DFT results

Crystal  Symmetry  Method  Remark  Formation energy referenced to the P213 phases of RhAl and RhGa [meV per atom]
Rh2AlGa  P21, #4  HSE06  doubtful: it includes the strain energy of another functional's geometry  0.031